First-principles data

compound  symmetry  case  method  remark  result
gas-phase ion-pair formation e⁻ + ScEt2(NH2) → ScEt(NH2)⁺ (rearranged) + C2H5⁻ + e⁻  -  -  r²SCAN-D4//ωB97X-D3(BJ)  not checked against measurements  thermodynamic energy threshold E$_{thr}$ at 0 K 8.53 eV
bulk InF3  R-3c  etch reaction InF3(s) + DME(g) → InF3(DME)(g) (DME = 1,2-dimethoxyethane)  rev-vdW-DF2//r²SCAN+rVV10  only r2SCAN+rVV10 has a lab check's verdict  overall reaction energy per atom removed 1.46 eV
PtAl$_2$ (platinum dialuminide)  Fm$\bar{3}$m, cubic  fluorite-type structure, in tension along [221], other stresses relaxed  RPBE  -  true tensile stress at 1% strain 1.16 GPa; true tensile stress at 2.5% strain 2.81 GPa; true tensile stress at 5% strain 5.68 GPa; true tensile stress at 7.5% strain 8.20 GPa; true tensile stress at 10% strain 9.96 GPa
reaction Mo(C6H6)* → Mo(cyclo[CCHCHCHCHCH])* + H* on Mo/Si-terminated tetragonal MoSi2(110)  -  -  RPBE//rev-vdW-DF2  -  forward barrier E$_a$,fwd, referenced to the adsorbed reactant 1.29 eV
MgZnSe2  P-4m2  interstitial F, an ordered alloy  r²SCAN+rVV10  -  shortest F–Mg separation, defect charge +1 1.88 Å; shortest F–Mg separation, defect charge 0 1.86 Å
CH$_3$CH$_2$I* → C$_2$H$_5$* + I* on Ru(0001) precovered with 11.8 F/nm²  -  1.02 nm² cell  harmonic transition-state theory on RPBE//rev-vdW-DF2  the layer rearranges into a higher form than its reference, and a lower one may exist; the barrier may be far too high, as the path may not begin at the reactant's lowest pose; only an estimate, as no saddle converged  log10 of the backward rate constant in site⁻¹ s⁻¹ at 300 °C and unit coverages -0.2
pristine tantalum (110) substrate  -  surface Ta atom (bonded to 10 Ta, and to Ga of the adsorbate; level with the adsorbate-free surface's top heavy atom; one of 3 alike) beside the adsorbed product of the step GaMe3 → GaMe2* + Me*, coverage 0.81 per nm²  r²SCAN ΔSCF on r²SCAN+rVV10 geometries  its lab check passed, but had no case like this; the product may have lower forms  Ta 4f7/2 core-level binding energy (CLBE, Fermi-level reference, aligned to one measured peak) 21.97 eV; binding energy offset of the tantalum 4f7/2 photoemission peak from the substrate's own peak 0.40 eV; Ta 4f7/2 initial-state shift vs. the substrate line 0.52 eV; Ta 4f7/2 XPS shift due to final-state effects, measured from the substrate's own peak -0.12 eV
H$_2$* + Cl* → HCl* + H* on Co/Si-terminated CoSi(100) with a Cl precoverage of 8.5 per nm²  -  1.17 nm² cell  harmonic transition-state theory on r²SCAN+rVV10//rev-vdW-DF2  the same calculation in rev-vdW-DF2 missed its lab check on clean surfaces' barriers; the surface itself rearranges; the layer rearranges into a higher form than its reference, and a lower one may exist; the barrier may be too high, as the path starts above the reactants' lowest state; the slab's lower magnetic state isn't used  log10 of the forward rate coefficient in s⁻¹ per surface site at 200 °C, for unit coverages of the reactants 4.9; log10 of the forward rate coefficient in s⁻¹ per surface site at 300 °C, for unit coverages of the reactants 6.3; log10 of the forward rate coefficient in s⁻¹ per surface site at 400 °C, for unit coverages of the reactants 7.3
clean GaN(10$\bar{1}$0) apart from one Sc atom occupying the nearest like top-layer site not bonded to the site  -  reaction NH3(g) + CH3* → NH2* + CH4(g) (exchange with a surface group; the molecule's H atom bonds to the surface group's C atom, and the rest of the molecule stays on the surface) at a surface Ga atom, a neighbouring N bears H, 1.32 nm² cell  RPBE//r²SCAN+rVV10  not checked against measurements  pre-reaction adsorption energy, negative when bound -0.95 eV; E$_{rxn}$ (separated products vs. separated reactants) -1.05 eV; reaction energy to the adsorbed product state, referenced to the separated reactants, before desorption -1.00 eV; desorption energy of the gas-phase product -0.05 eV
bare CoSi2(111), ending in a Si-Co-Si trilayer  -  ordered monolayer of the carboxylic acid C7H6O2 (R-COOH → RCOO* + ½ H2, R = phenyl), 3.28 molecules per nm², 2 per cell  rev-vdW-DF2  -  avg. no. of bonds to substrate 2 per molecule; average O–Si bond length (molecule–surface) 1.80 Å; distance from the adsorbed molecule's O to the surface Co it is bonded to 2.00 Å
NH$_2$- and NH-covered beta-phase Si$_3$N$_4$(0001) (6.0 and 6.0 per nm², respectively)  -  Co atom (in a molecule with no bond to the surface; bonded to 5 C and Co; one of 2 alike) of intact adsorbed dicobalt hexacarbonyl tert-butylacetylene, coverage 0.67 per nm²  PBEsol ΔSCF on r²SCAN+rVV10 geometries  not checked against measurements; less sure, as electrons probably drifted into a level that the hole pulls down; less sure for a transition metal in a compound  core-level Co 2p3/2 binding-energy shift (relative to Co bonded to 5 C and Co in gaseous CCTBA) -1.07 eV
Cl_O in amorphous In-Ga oxide (In:Ga = 1:2)  -  at an O site originally bonded to Ga at 1.84 Å, Ga at 1.88 Å, In at 2.17 Å  DFT-HSE06  a learned potential made the glass; not checked against measurements; one site in one model; may include the glass's own relaxation  Fermi level, counted upwards from the conduction band minimum, at which the ion takes two electrons and parts into a neutral O vacancy and a distant ion (charge +1) 0.61 eV
OH/H-terminated Si(100)-(2×1), one OH and one H per dimer, with the OH groups all on one side of the row  -  etch step (*Si)2(*SiH)Si(OH) + HF(g) + HF(g) → (*Si)2SiF(OH) + *SiH2 + HF(g) (HF breaking the Si-Si dimer bond, with a second HF as the proton's relay), 1.18 nm² cell  rev-vdW-DF2//r²SCAN+rVV10  not checked against measurements; the surface is metastable, as it has a lower form  E$_{ads}$ of both molecules together before reaction (negative if bound) -1.41 eV; reaction energy at infinite separation of both reactants and products -1.30 eV; reaction energy from the separated reactants to the separated products, at the best site found -1.35 eV; reaction energy to the adsorbed products, referenced to the separated reactants, excluding desorption -1.78 eV; desorption energy of the volatile product 0.48 eV
monolayer WS$_2$  -  one impact of a neutral 15 eV Ar atom, incident along the normal, aimed at a point 0.1 Å from the highest W atom, on a line that passes 1.77 Å from S at the top and 1.80 Å from S at the top, slab at 0 K, at the moment of the greatest force on the projectile  r²SCAN molecular dynamics  one trajectory, not a mean  total force on the impinging particle 15.2 eV/Å; projectile distance to the closest sulfur atom 2.16 Å; depth of the impinging particle referenced to the topmost atom of the host (positive downwards) -0.98 Å; projectile's kinetic energy 4.33 eV
Pca21 HfO$_2$ with S replacing 3.12% of the anions  -  stress-free, Hf32O62S2 cell  r²SCAN+rVV10  -  Q$_{Bader}$(Hf), mean 2.71 e; Q$_{Bader}$(O), mean -1.36 e; Q$_{Bader}$(S), mean -1.15 e
alpha-aluminium oxide  R$\bar{3}$c, rhombohedral  zinc–magnesium defect pair (Zn$_{\mathrm{Al}}$–Mg$_{\mathrm{Al}}$), charge +1, spin 3/2, about C1 symmetry, nucleus: Al with 6 O at 1.83 to 1.99 Å, 6.6 Å from the atom with the most spin  DFT-HSE06  -  ²⁷Al nuclear quadrupole coupling constant (NQCC) -2.60 MHz; nuclear quadrupole coupling asymmetry η 0.13; Voronoi atomic spin population ρ -0.008 electrons; integrated s spin density inside the atomic PAW sphere -0.003 electrons; l = 1 component of the spin population in the atom's PAW sphere -0.004 electrons; d-orbital spin population in the atom's PAW sphere -0.001 electrons
reaction MoH2Cp2* → MoH2(cyclo[CCHCHCHCH])(Cp)* + H* on Mo(110)  -  -  rev-vdW-DF2  it probably has a faster way to split  length of the breaking C-H bond in the transition state 1.54 Å; ν‡ (magnitude of the imaginary frequency, fixed slab) 1127 1/cm; net adsorbate charge at the transition state from Bader analysis -1.57 e; zero-point vibrational energy correction to the forward reaction barrier -0.17 eV
Cl-terminated α-cristobalite SiO$_2$(101) (4.9 Cl nm⁻²)  -  etch step (*O)SiCl3 + HCl(g) + H2O(g) → *OH + H2O(g) + SiCl4(g) (HCl breaking the last Si-O back bond, with H2O as the proton's relay; once the site has reacted with 2 HCl), 1.63 nm² cell  RPBE//r²SCAN+rVV10  r2SCAN+rVV10 missed its lab check on barriers  forward barrier from the adsorbed state 2.08 eV; transition state energy E$_{TS}$ referenced to the free reactants 2.26 eV; reverse activation energy relative to the adsorbed products 2.77 eV; overall energy barrier (largest increase from any state to a subsequent one, including desorption) 2.26 eV
amorphous oxide with a metal composition of In:Ga:Zn = 1:2:1  -  Ga atom (with a share of the trapped electrons; neighbours O at 1.90, 1.98 and 2.07 Å; nearest metal Zn at 2.58 Å; 1.57 Å from the defect) at an O vacancy holding one H (charge -1; as H on metal; the missing O was bonded to 1 In, 1 Ga and 1 Zn; nearest metals Ga at 1.6 Å, Zn at 1.7 Å, In at 2.5 Å, Zn at 3.2 Å and Ga at 3.2 Å)  r²SCAN ΔSCF  not checked against measurements; a learned potential made the glass; metals trap two of the electrons, and in HSE06 such forms are almost never as stable as charge +1; without the cell's charged background, about 0.2 eV higher per unit of positive charge  Ga 2p core-level shift (CLS) from the mean Ga binding energy in the pristine film -0.51 eV
diamond (carbon)  -  magnesium-vacancy complex (V$_{\mathrm{C}}$–Mg$_{\mathrm{C}}$), charge -3, spin 1/2, about Ci symmetry, nucleus: C with 3 C at 1.49 to 1.51 Å and 1 Mg at 2.06 Å, 2.75 Å from the atom with the most spin, mean of 2 alike  DD-PBE0 on HSE06 geometries  -  carbon-13 contact hyperfine coupling 65.9 MHz; dipolar part of the ¹³C hyperfine interaction, (A∥ − A$_{iso}$)/2 19.4 MHz; Voronoi atomic spin population ρ 0.168 electrons
CuAu-I ordered In$_{0.5}$Ga$_{0.5}$As  -  zinc–silicon defect pair (Zn$_{\mathrm{Ga}}$–Si$_{\mathrm{In}}$), In and Ga in alternate (001) planes (the real alloy is mostly random), charge 0, C1 symmetry, local vibrational mode: the 3rd highest of 3  PBEsol at r²SCAN's lattice  -  harmonic mode frequency ω (64-site supercell, Brillouin zone sampled at one point) 341 1/cm
amorphous In-Zn oxide (In:Zn = 1:3)  -  O atom (bonded to 3 In and 1 Zn; 3.10 Å from the defect) at interstitial H (charge +1; as a hydroxyl; nearest metals Zn at 2.3 Å, Zn at 2.5 Å, In at 2.6 Å, In at 2.9 Å and Zn at 2.9 Å)  HSE06 on r²SCAN geometries  such values missed their lab check; a learned potential made the glass; includes a lasting rearrangement of the glass  electric quadrupole coupling constant C_Q of the O-17 nucleus 2.43 MHz
reaction Si2Cl6* → 2 SiCl3* on Si-terminated PtSi(011) (axes b < a < c) precovered with 3.8 PF3 per nm²  -  1.58 nm² cell  r²SCAN+rVV10//rev-vdW-DF2  the same calculation in rev-vdW-DF2 missed its lab check on clean surfaces' barriers; the layer has a lower arrangement that the search missed; the surface itself rearranges; only an estimate, as no saddle converged  forward barrier E$_a$,fwd, referenced to the adsorbed reactant 0.97 eV; E$_a$,app (from the gas-phase reactant) 0.41 eV
ZrSi$_2$ (zirconium disilicide)  Cmcm, orthorhombic  chromium diffusion via vacancies, on Zr's site, paired with a vacancy of Zr, axes c < a < b  RPBE on r²SCAN geometries  the same calculation in r2SCAN missed its lab check; may not be converged with the cell's size; an upper bound  Q at fixed vacancy concentration 3.73 eV